DFT results

compound  space group  method  bulk modulus K [GPa]
Sc4N3  C2/m  DFT-r2SCAN  158
V2Os3Al  P-3m1  DFT-r2SCAN  292
VBi6O12  R-3  DFT-r2SCAN  86
ordered Sn0.5Ge0.5O2  P2_1/c  DFT-r2SCAN  222
TiSb3C8N8H20F24  P1  r2SCAN+rVV10  18
Y3Ge5  P-62c  DFT-r2SCAN  82
C5H3NI2  Fmm2  r2SCAN+rVV10  12
Zn3Mg8SrTe12  P1  r2SCAN+rVV10  39
Cd3Hf3O  Fd-3m  r2SCAN+rVV10  131
InSc  P4/mmm  r2SCAN+rVV10  75
TaScN2  R-3m  DFT-r2SCAN  281
PtBa  P6_3/mmc  DFT-r2SCAN  55
Heusler Au2ZrIn  Fm-3m  r2SCAN+rVV10  145
ScCr(BO3)2  R-3  r2SCAN+U  194
AlBeTa4  I422  r2SCAN+rVV10  198
PdSbO4  I4_1md  DFT-r2SCAN  195